DFT results

When Sn3GeTe4 [R3m] (+1.2% biaxial strain in the (10-10) plane) is calculated with PET-OMat-S (machine-learned potential), the energy relative to the unstrained cell is 1.171 meV/atom and the mean in-plane stress, positive in tension is 0.476 GPa.
When TaScC2 [R-3m] is calculated with PBE, the density of states within about 0.2 eV of the Fermi level is 0.146 states/eV per atom, the shear modulus (Hill average) is 178.9 GPa, the Young's modulus (Hill average) is 429.1 GPa, the elastic constant C11 is 486.9 GPa, the elastic constant C12 is 116.3 GPa and the elastic constant C13 is 121.9 GPa.
We ran Stillinger-Weber (force field) on Zn2SeTe [P3m1] (-0.75% biaxial strain in the (11-20) plane) and found that its energy relative to the unstrained cell is 1.175 meV/atom and its mean in-plane stress, positive in tension is -0.978 GPa.
When SnK2As2 [Ibam] is calculated with r²SCAN, the volume is 34.0 Å³/atom.
When PFeNi2O6 [R3] is calculated with PBE, the density is 5.450 g/cm³, the mean distance to the nearest neighbour is 1.808 Å, the lattice constant a is 4.814 Å and the mean distance from the P site to its 6 nearest neighbours is 1.743 Å.
We ran LDA on ZnMn3Te4 [P-43m] and found that its volume is 28.1 Å³/atom.
When Zr2HfN3 [C2/m] (-3% uniaxial strain along [001]) is calculated with r²SCAN, the longest distance from Zr to its first shell of neighbours is 2.335 Å and the mean transverse strain is 0.842 %.
When MoTiSi [P-62m] (on the lattice of TiCoSi) is calculated with RPBE, the calculated band gap is 0.00 eV.
When AlCuNi [F-43m] is calculated with PET-OMat-S (machine-learned potential), the bulk modulus is 114 GPa.
When hexagonal tantalum disilicide (-3% uniaxial strain along [1-100]) is calculated with PBEsol, the density of states within about 0.2 eV of the Fermi level is 0.380 states/eV per atom, the energy relative to the unstrained cell is 16.13 meV/atom and the uniaxial stress, positive in tension is -12.20 GPa.
When SnSi3C2Ge2 [P3m1] is calculated with PBEsol, the density of states within about 0.2 eV of the Fermi level is 0.152 states/eV per atom.
We ran PBEsol on Ti2PbBaO6 [Pmm2] and found that its volume is 12.7 Å³/atom.
We ran LDA on OsCaO2Se [P4/mmm] (at 6 GPa) (remark: doubtful) and found that its density of states within about 0.2 eV of the Fermi level is 0.402 states/eV per atom.
We ran PW91 on Sc5In2N7 [C2/m] (-2.25% biaxial strain in the (001) plane, other dimensions held) and found that its mean electron effective mass is 0.38 m_e.
When a sheet of ZrS2 (-1.5% biaxial strain in its plane) is calculated with GFN1-xTB (tight binding), the lowest optical phonon at the zone centre (negative if imaginary) is 175.7 cm⁻¹.
We ran PET-MAD-S 1.6 (machine-learned potential) on WHfO5 [Pc] and found that its shear modulus (Hill average) is 51.26 GPa and its Young's modulus (Hill average) is 130.6 GPa.
We ran PBEsol on Pb6SSe3Te2 [Pm] and found that its lattice constant a is 7.575 Å, its lattice constant b is 4.369 Å, its lattice constant c is 10.70 Å, its density is 8.284 g/cm³, its mean distance to the nearest neighbour is 3.049 Å and its β of the conventional cell is 90.07 °.
When SnZnO2 [P4mm] is calculated with LDA, the calculated band gap is 1.41 eV.
We ran MACE-MPA-0 (machine-learned potential) on Al4FeHgSe8 [F-43m] and found that its lowest optical phonon at the zone centre (negative if imaginary) is 55.34 cm⁻¹.
We ran optB88-vdW on hafnium germanate (HfGeO4) [I4_1/a] (+4.5% shear strain between [100] and [001]) and found that its calculated band gap is 4.32 eV.
We ran revPBE on B2 PdMn (remark: not the ground state) and found that its net magnetic moment is 2.26 μB/atom.
We ran PBEsol on Na6AsPS4Se4 [P1] (-1% biaxial strain in the (001) plane) and found that its longest distance from S to its first shell of neighbours is 2.198 Å and its strain normal to the (001) plane is 0.902 %.
We ran LDA on TiSnS2Te2 [Pm] and found that its formation energy is -0.66 eV/atom.
When CuNi2TeO6 [R3] is calculated with MACE-MPA-0 (machine-learned potential), the elastic constant C44 is 26.21 GPa, the Poisson's ratio (Hill average) is 0.404, the longitudinal speed of sound in a polycrystal is 5.861 km/s, the transverse speed of sound in a polycrystal is 2.356 km/s and the elastic Debye temperature is 359.1 K.
We ran PET-OMAD-S (machine-learned potential) on VScBa2N4 [P4mm] (-1.2% biaxial strain in the (100) plane) and found that its energy relative to the unstrained cell is 1.502 meV/atom and its mean in-plane stress, positive in tension is -1.216 GPa.
When MoSeTe [R3m] is calculated with LDA, the mean electron effective mass is 0.54 m_e.
When an isolated sheet of WSSe is calculated with HSE06 (remark: doubtful), the work function is 4.86 eV.
We ran PET-OMat-S (machine-learned potential) on AsAlN2 [P3m1] and found that its formation energy is -0.29 eV/atom.
When AlGaP2 [P-4m2] (-1.6% biaxial strain in the (100) plane) is calculated with r²SCAN+D3(BJ), the hole mass (harmonic mean over directions) is 0.301 m_e.
When beta-PbLi [Pm-3m] is calculated with MACE-MPA-0 (machine-learned potential), the bulk modulus is 30 GPa.
We ran r²SCAN on Cd5S3Se2 [Cm] (+3% biaxial strain in the (001) plane) and found that its hole mass (harmonic mean over directions) is 0.296 m_e.
When Ge3Hf3N8 [P-6] (-1% biaxial strain in the (0001) plane) is calculated with PBEsol, the strain normal to the (0001) plane is 0.616 %.